DFT results

At the transition-state theory on optB88-vdW//r²SCAN+rVV10 level, the reaction pyrrole → NC4H4* + H* (by N-H scission, opening one of the surface's Si-N bonds) on amorphous Si3N4, surface groups: 4.3 NH2/nm² + 4.3 NH/nm² (1.16 nm² surface unit cell, gas-phase pressure of 10 Pa) (remark: r2SCAN+rVV10 missed its lab check on sticking probabilities; a lower path may exist; its edge-sharing tetrahedra may be unusually reactive; one patch of a glass that a learned potential made; the slab has a lower form) shows an Arrhenius E_a of the reaction from the adsorbed state at 250 °C of 1.40 eV, a log k (base 10, k in s⁻¹) for the surface reaction from the adsorbed state at 250 °C of -0.8, a log k_b (base 10, backward reaction, s⁻¹) at 250 °C of 1.0 and a log10 of the gross forward rate per site in s⁻¹ at 250 °C, not corrected for the reverse reaction of -5.7.

According to transition-state theory on HSE06-D3(BJ)//r²SCAN+rVV10, the reaction C3H9OSi* + H2 → C3H10OSi + H* at a full inhibitor layer of hexamethyldisilazane (bound by SiMe3(NHSiMe3) + H* → SiC3H9* + SiC3H11N; 2.7 per nm²) on amorphous Al2O3 surface bearing 7.2 OH groups per nm² (1.11 nm² surface unit cell, gas-phase pressure of 10 Pa) (remark: r2SCAN+rVV10 missed its lab check on layers' densities and losses; one patch of a glass that a learned potential made; the slab has a lower form) has an Arrhenius E_a of the reaction from the adsorbed state at 250 °C of 1.58 eV, a log k (base 10, k in s⁻¹) for the surface reaction from the adsorbed state at 250 °C of -4.8, a log k_b (base 10, backward reaction, s⁻¹) at 250 °C of 7.7, an E_a for desorption of the gaseous product (Arrhenius, 250 °C) of 1.23 eV, a log10 of the first-order rate constant for desorption of the gaseous product in s⁻¹ at 250 °C of 6.6 and a log10 of the reaction probability per impingement at T = 250 °C of -19.2.

At the transition-state theory on rev-vdW-DF2//r²SCAN+rVV10 level, the reaction O-H* + Ru(C6H6)(chd) → O-Ru(C6H6)(chd·H)* (Ru(C6H6)(chd) = (benzene)(1,3-cyclohexadiene)ruthenium) at a full inhibitor layer of bis(dimethylamino)dimethylsilane (bound by SiMe2(NMe2)2 + H* → SiC4H12N* + C2H7N; 2.1 per nm²), less one molecule per cell, on amorphous SiO2 surface bearing 4.1 OH groups per nm² (1.45 nm² surface unit cell, gas-phase pressure of 10 Pa) (remark: not checked against measurements; from a constrained structure, not a true saddle; one patch of a glass that a learned potential made; the reference layer relaxed to a lower form; the slab has a lower form; with estimated vibrations) shows an Arrhenius E_a of the reaction from the adsorbed state at 250 °C of 1.89 eV, a log k (base 10, k in s⁻¹) for the surface reaction from the adsorbed state at 250 °C of -5.7, a log k_b (base 10, backward reaction, s⁻¹) at 250 °C of 1.5 and a log10 of the gross forward rate per site in s⁻¹ at 250 °C, not corrected for the reverse reaction of -13.6.

According to transition-state theory on r²SCAN+rVV10, the reaction [C5H7O2]* + HfCpCl3 → Cl* + [C5H7O2]Hf(C5H5)Cl2* (HfCpCl3 = trichloro(cyclopentadienyl)hafnium) at a full inhibitor layer of acetylacetone (enol) (bound by Hacac → C5H7O2* + ½ H2; 2.7 per nm²) on bare Cu(111) slab (1.48 nm² surface unit cell, gas-phase pressure of 10 Pa) (remark: not checked against measurements; from a constrained structure, not a true saddle; the top may be a constrained point on the way into the layer; with estimated vibrations) has an Arrhenius E_a of the reaction from the adsorbed state at 250 °C of 0.93 eV, a log10(A / s⁻¹) for the reaction from the adsorbed state at 250 °C of 12.5, a log k (base 10, k in s⁻¹) for the surface reaction from the adsorbed state at 250 °C of 3.6 and a log10 of the reaction probability per impingement at T = 250 °C of -6.2.

At the transition-state theory on r²SCAN+rVV10 level, the reaction HfCl4 → HfCl3* + Cl* at a full inhibitor layer of bis(dimethylamino)dimethylsilane (bound by SiMe2(NMe2)2 → SiC6H17N2* + ½ H2; 2.0 per nm²) on bare Mo(110) (1.54 nm² cell, gas at 10 Pa) (remark: not checked against measurements; from a constrained structure, not a true saddle; the inhibitors move aside, over an unknown barrier; the top may be a constrained point on the way into the layer; with estimated vibrations) shows an Arrhenius E_a of the reaction from the adsorbed state at 250 °C of 0.64 eV, a log10(A / s⁻¹) for the reaction from the adsorbed state at 250 °C of 12.8, a log k (base 10, k in s⁻¹) for the surface reaction from the adsorbed state at 250 °C of 6.7, a log k_b (base 10, backward reaction, s⁻¹) at 250 °C of -7.6 and a log10 of the reaction probability per impingement at T = 250 °C of -5.9.

At the transition-state theory on optB88-vdW//r²SCAN+rVV10 level, the reaction [C5H6O2]H* + Hf(MeCp)2Me(OMe) → [C5H6O2]Hf(MeCp)2(OMe)* + CH4 (Hf(MeCp)2Me(OMe) = methoxo(methyl)bis(methylcyclopentadienyl)hafnium) at a full inhibitor layer of acetylacetone (enol) (bound by Hacac → C5H7O2* + ½ H2; 2.5 per nm²) on bare Ru(0001) slab (1.57 nm² surface unit cell, gas-phase pressure of 10 Pa) (remark: not checked against measurements; with estimated vibrations) shows an Arrhenius E_a of the reaction from the adsorbed state at 250 °C of 1.08 eV, a log k (base 10, k in s⁻¹) for the surface reaction from the adsorbed state at 250 °C of 0.1, a log k_b (base 10, backward reaction, s⁻¹) at 250 °C of -6.5, an E_a for desorption of the gaseous product (Arrhenius, 250 °C) of 0.49 eV, a log10 of the first-order rate constant for desorption of the gaseous product in s⁻¹ at 250 °C of 10.6 and a log10 of the reaction probability per impingement at T = 250 °C of -8.2.

According to transition-state theory on rev-vdW-DF2//r²SCAN+rVV10, the reaction [C4H10O3P]* + Ru(dmbd)(CO)3 → [C4H10O3P]Ru(dmbd)(CO)2* + CO (Ru(dmbd)(CO)3 = tricarbonyl(2,3-dimethylbutadiene)ruthenium) at a full inhibitor layer of butylphosphonic acid (bound by BuPO3H2 → PC4H10O3* + ½ H2; 5.6 per nm²) on clean (100) surface of TiN (1.78 nm² surface unit cell, gas-phase pressure of 10 Pa) (remark: not checked against measurements; from a constrained structure, not a true saddle; with estimated vibrations) has an Arrhenius E_a of the reaction from the adsorbed state at 250 °C of 7.63 eV, a log k (base 10, k in s⁻¹) for the surface reaction from the adsorbed state at 250 °C of -62.4 and a log10 of the reaction probability per impingement at T = 250 °C of -78.2.

According to transition-state theory on optB88-vdW//r²SCAN+rVV10, the reaction AsH3 → AsH2* + H* on p(2×2) asymmetric-dimer structure of clean Ge(100) (1.28 nm² surface unit cell, gas-phase pressure of 10 Pa) (remark: r2SCAN+rVV10 missed its lab check on sticking probabilities; a lower path may exist) has an Arrhenius E_a of the reaction from the adsorbed state at 250 °C of 0.38 eV, a log k (base 10, k in s⁻¹) for the surface reaction from the adsorbed state at 250 °C of 8.7, a log k_b (base 10, backward reaction, s⁻¹) at 250 °C of 2.7 and a log10 of the gross forward rate per site in s⁻¹ at 250 °C, not corrected for the reverse reaction of 3.0.

According to transition-state theory on r²SCAN+rVV10, the reaction Ta(NtBu)(NMe2)3 → C10H26N4Ta* + H* (by C-H scission; Ta(NtBu)(NMe2)3 = (tert-butylimido)tris(dimethylamido)tantalum) at a full inhibitor layer of aniline (bound by aniline → C6H6N* + ½ H2; 2.0 per nm²) on bare W(110) slab (1.48 nm² surface unit cell, gas-phase pressure of 10 Pa) (remark: not checked against measurements; with estimated vibrations) has an Arrhenius E_a of the reaction from the adsorbed state at 250 °C of 0.29 eV, a log10(A / s⁻¹) for the reaction from the adsorbed state at 250 °C of 9.1, a log k (base 10, k in s⁻¹) for the surface reaction from the adsorbed state at 250 °C of 6.3, a log k_b (base 10, backward reaction, s⁻¹) at 250 °C of 4.5 and a log10 of the reaction probability per impingement at T = 250 °C of -3.5.

At the transition-state theory on rev-vdW-DF2//r²SCAN+rVV10 level, the reaction N-H* + SiMe3(NMe2) → N-SiMe3* + HNMe2 (SiMe3(NMe2) = (dimethylamino)trimethylsilane) on Si(100)-(2×1), with one NH2 and one H on each dimer, and every NH2 on the same side of the row (1.18 nm² cell, gas at 10 Pa) (remark: this method missed its lab check on sticking probabilities) shows an Arrhenius E_a of the reaction from the adsorbed state at 250 °C of 1.18 eV, a log k (base 10, k in s⁻¹) for the surface reaction from the adsorbed state at 250 °C of -0.7, a log k_b (base 10, backward reaction, s⁻¹) at 250 °C of -2.4 and a log10 of the reaction probability per impingement at T = 250 °C of -14.3.

At the transition-state theory on HSE06-D3(BJ)//r²SCAN+rVV10 level, the reaction O-H* + Hf(OtBu)4 → O-Hf(OtBu)3* + tBuOH (Hf(OtBu)4 = tetrakis(tert-butoxo)hafnium) at a full inhibitor layer of butylphosphonic acid (bound by BuPO3H2 + OH* → PC4H10O3* + H2O; 3.3 per nm²), less one molecule per cell, on amorphous HfO2 with 6.7 OH per nm² (1.19 nm² cell, gas at 10 Pa) (remark: not checked against measurements; a surface atom is drawn up, over an unknown barrier; an unconfirmed saddle; crowded by its periodic images; one patch of a glass that a learned potential made; with estimated vibrations) shows an Arrhenius E_a of the reaction from the adsorbed state at 250 °C of 0.89 eV and a log k (base 10, k in s⁻¹) for the surface reaction from the adsorbed state at 250 °C of 3.7.

According to transition-state theory on rev-vdW-DF2//r²SCAN+rVV10, the reaction Ru(EtCp)2 → C14H17Ru* + H* (by C-H scission; Ru(EtCp)2 = bis(ethylcyclopentadienyl)ruthenium) at a full inhibitor layer of butanethiol (bound by BuSH + OH* → C4H9S* + H2O; 5.7 per nm²) on wz-CoO(0001) with 5.7 bridging OH nm⁻², as a model of the native oxide on cobalt (1.40 nm² surface unit cell, gas-phase pressure of 10 Pa) (remark: not checked against measurements; from a constrained structure, not a true saddle; this method nearly closes the oxide's gap; with estimated vibrations) has an Arrhenius E_a of the reaction from the adsorbed state at 250 °C of 6.63 eV, a log k (base 10, k in s⁻¹) for the surface reaction from the adsorbed state at 250 °C of -50.7 and a log10 of the reaction probability per impingement at T = 250 °C of -65.7.